Calculated properties

[r²SCAN on HSE06 geometries] α-quartz SiO2, N substituting for O paired with Hf substituting for Si, charge +2, spin 1/2, about C1 symmetry, nucleus: O with 2 Si at 1.58 to 1.61 Å, 3.46 Å from the atom with the most spin (remark: in a test radical the isotropic part was over 25% off the all-electron value): isotropic ¹⁷O hyperfine coupling a = -2.73 MHz, axial ¹⁷O hyperfine coupling b (A∥ = a + 2b) = -3.07 MHz
[G0W0@ωB97X-D3(BJ)//ωB97X-D3(BJ)] gaseous SiF3(OH), name: trifluoro(hydroxy)silane (remark: not checked against measurements): binding energy of occupied level 8 (counted from the highest, with levels of like energy grouped) = 21.1 eV, binding energy of occupied level 9 (counted from the highest, with levels of like energy grouped) = 33.1 eV, binding energy of occupied level 10 (counted from the highest, with levels of like energy grouped) = 38.1 eV, binding energy of occupied level 11 (counted from the highest, with levels of like energy grouped) = 38.9 eV
[LDA] vacancy-compensated Gd-doped Pca2₁ Hf0.25Zr0.75O2, Gd on 6.25% of cation sites and vacancies on 1.56% of O sites, stress-free, Zr23Hf7Gd2O63 SQS supercell, one configuration (remark: not checked against measurements): Hill bulk modulus = 219 GPa, Hill shear modulus = 102 GPa
[HSE06 ΔSCF on r²SCAN+rVV10 geometries] bare AlN(10-10) surface, F atom (bonded to C, and to Al of the surface; F-C 1.50 Å, F-surface Al 1.95 Å) of intact adsorbed hexafluoroacetylacetone (enol), areal coverage of 1.08 per square nanometer (remark: its lab check passed, but had no case like this; at best metastable, as a reacted form is lower): core-level F 1s binding energy (from the vacuum level of the adsorbate-free surface, calibrated to one measured line) = 692.76 eV
[r2SCAN] noncentrosymmetric orthorhombic Pca2₁ polymorph of ZrO2, biaxial strain -2% in the (011) film plane, domain-wall-free switching through Pbcm with oxygen anions penetrating the cation planes (remark: the same calculation in r2SCAN+rVV10 missed its lab check; real films switch at far lower fields): intrinsic coercive field from the path's steepest slope (forward) = 14.5 MV/cm, intrinsic coercive field from the path's steepest slope (backward) = 14.5 MV/cm
[rev-vdW-DF2] the reaction cyclo[CCHCHCHCH]* → cyclo[CCCHCHCH]* + H* on Al/Cu-terminated η2-CuAl(001) (axes b < c < a) (remark: not checked against measurements): reaction energy (each species adsorbed separately) = 0.37 eV
[r2SCAN] TaC (#225), Cr substituting for Ta (remark: not checked against measurements): solution energy (against bulk Cr and bulk Ta) = 1.45 eV
[HSE06 on r²SCAN geometries] amorphous oxide of In and Ga in the atomic ratio 3:1, O atom (bonded to 2 In and 1 Ga at 1.82 to 2.15 Å), defect-free, melt-quenched sample 6 (remark: such values missed their lab check; a learned potential made the glass): quadrupole coupling C_Q of ¹⁷O = 5.70 MHz
[rev-vdW-DF2] reaction Al(EtCp)I* → Al(EtCp)* + I* on Al-terminated NiAl(100) (remark: this method missed its lab check; an adsorbate's ring lies on the surface, and has nearly left its metal; close to its periodic image, so may depend on the cell's size): activation barrier from the adsorbed reactant = 0.15 eV
[r2SCAN] a-InGaZnO4 obtained at a quenching rate of 3 K ps⁻¹, O atom (bonded to 2 Ga and 1 Zn at 1.84 to 1.93 Å), defect-free, melt-quenched sample 6 (remark: such values missed their lab check; a learned potential made the glass): quadrupole coupling C_Q of ¹⁷O = 5.17 MHz, field-gradient asymmetry η = 0.65
[transition-state theory on PBEsol with r²SCAN+rVV10's prefactor] single titanium adatom on aluminum (111) subjected to 1.5% in-plane biaxial compression (remark: not checked against measurements; only a scale, as the barrier is under 3 kT): rate per path of hopping in the easiest direction (250 °C) = 3.2e+11 s⁻¹, rate per path of hopping in the easiest direction (400 °C) = 5.1e+11 s⁻¹
[r2SCAN] Ag_i in amorphous Zn2SiO4, charge state +1, averaged over cells (remark: a learned potential made the glass): Bader charge of Ag (at the start of migration) = 0.68 e, net spin moment (at the start of migration) = 0.0 μB, distance from Ag to its nearest atom (at the start of migration) = 2.17 Å, strain energy of the glass (at the start of migration) = 0.56 eV
[DD-RSH-CAM] Dy2O3 (#206), Re substituting for Dy, Wyckoff 8a site, 6-fold coordinated by O, mean neighbour distance 2.28 Å (remark: spin-orbit coupling matters here, and is left out; less sure for a partly filled d or f shell; the host's gap may be too wide): transition level above valence band (+4/+3) = 1.57 eV, transition level below conduction band (+4/+3) = 5.16 eV, transition level above valence band (+3/+2) = 2.38 eV, transition level below conduction band (+3/+2) = 4.35 eV, transition level above valence band (+2/+1) = 2.97 eV, transition level below conduction band (+2/+1) = 3.76 eV
[HSE06] N_O defect near the interface between amorphous Al2O3 and the amorphous InGaZn4O7 beneath it, interface 1, depth 1.0 Å into a-InGaZn4O7, CN(Al) = 1, CN(Ga) = 2, CN(Zn) = 1 (remark: one site in one model): net spin moment (charge state +4) = 1 μB, length of the N atom's shortest bond, to O (charge state +4) = 1.313 Å, intrinsic atomic orbital (IAO) charge of the N atom (charge state +4) = 0.13 e, largest Hirshfeld spin of one atom, on N (charge state +4) = 0.52 μB
[rev-vdW-DF2] SiCl4 adsorbed on Si-terminated PtSi(011) (axes b < a < c) precovered with 5.1 F per nm², 1.58 nm² cell (remark: this method missed its lab check on clean surfaces): adsorption energy (negative if bound) = -0.35 eV, change in adsorption energy from the clean surface (positive if weaker) = 0.04 eV
[r²SCAN+rVV10] uncovered (110) face of tungsten, band of the W-O stretch of O bonded to Mo and W (mixed with the Mo-O stretch of O bonded to Mo and W; one mode per cell) at the reacting site after the step MoO2Cl2 → MoOCl2* + O*, 1.1 nm² supercell (remark: such values missed their lab check in r2SCAN+rVV10; the product may have lower forms): harmonic wavenumber = 447 cm-1